| Formula | System | Functional | Remark | Gibbs energy of reaction at 25 °C [kJ/mol] | Electronic energy of reaction [kJ/mol] |
|---|---|---|---|---|---|
| aqueous reaction Si(CH3)3(NHSi(OH)3) + H3PO4 → Si(CH3)3(NH2) + Si(OH)3(OP(O)(OH)2) | non-ionized species at 1 mol·L⁻¹ in pure water, solvent not modeled explicitly | ωB97M-V/SMD//B3LYP-D4 | checked against only a few measurements | -27.8 | -28.5 |